First-principles data

Compound, Case, Theory, Remark, "Decades of uptake selectivity, TiN(100) over SiO2, at 150 °C", "Decades of uptake selectivity, TiN(100) over SiO2, at 250 °C"
"bare TiN(100) vs. a-SiO2, σ(OH) = 4.1 nm⁻²", "initial uptake of bis(cyclopentadienyl)dihydridomolybdenum after the inhibitor (dimethylamino)trimethylsilane (100 Pa; a full layer wherever it stays), P_prec = 10 Pa", transition-state theory on optB88-vdW//r2SCAN+rVV10 (no better than guessing on published processes), "r2SCAN+rVV10 missed its lab check on sticking probabilities; first steps on ideal surfaces, not a film's selectivity; one patch of a glass that a learned potential made; the slab has a lower form; this approach missed its lab check on selectivity; uptake on SiO2 is rough; uptake on TiN(100) may be too high", 36.8, 30.6